Simulation summary

Q: What does HSE06+rVV10 on r²SCAN+rVV10 geometries give for single Ag atom on freestanding 1H-phase WS₂ monolayer with two S vacancies on opposite faces at nearest sites (remark: not checked against measurements)?
A: The cross-layer diffusion barrier starting at the landing site is 5.00 eV.

Task: estimate the HSE06+rVV10 on r²SCAN+rVV10 geometries result for Cd single atom on pristine 1H-phase WSe₂ monolayer, free-standing (remark: not checked against measurements).
Answer: cross-layer diffusion barrier starting at the landing site 5.74 eV

Task: estimate the rev-vdW-DF2 on r²SCAN+rVV10 geometries result for one Mo atom on free-standing monolayer 1H-MoS2 with Re in place of one Mo (remark: not checked against measurements; a trap on the path costs more to leave; assumes that the spin changes freely).
Answer: cross-layer diffusion barrier starting at the landing site 1.48 eV

Q: What does HSE06+rVV10 on r²SCAN+rVV10 geometries give for a single Au adatom on freestanding graphene with one C vacancy, lattice expanded 6% in both in-plane directions (remark: not checked against measurements; leaving the opening costs more)?
A: The cross-layer diffusion barrier starting at the landing site is 0.41 eV.